Li₆H₂ClF₃ [Cm, no. 8] by HSE06 => computed band gap 5.41 eV